DFT results

Compound  Case  Method  Remark  Result
bare Si0.5Ge0.5(100), with buckled dimers (p(2×2))  reaction Si3H8 → SiH(SiH3)2* + H*, 1.22 nm² cell  r2SCAN+rVV10  one random arrangement of the alloy  dTS(Si–Ge) of the bond formed in the reaction 2.90 angstrom; dTS(H–Si) of the bond formed in the reaction 1.63 angstrom; Si–H separation at the saddle point for the bond that breaks 1.70 angstrom; lower bound on the imaginary frequency of the transition state 103 cm-1; ZPE contribution to the energy of the transition state measured from the separated reactants -0.03 eV
H-terminated Ge(100)-(2×1), one H per surface dimer atom  reaction Si2H6 → SiH3* + SiH3*, 1.28 nm² of surface per supercell  r2SCAN+rVV10  -  Si-Ge distance at the transition state (a bond that the reaction forms, shorter of two) 2.70 Å; Si-Ge distance at the transition state (a bond that the reaction forms, longer of two) 3.06 Å; transition-state distance of the cleaved Si-Si bond 2.75 angstrom; lower bound on the imaginary frequency of the transition state 187 cm-1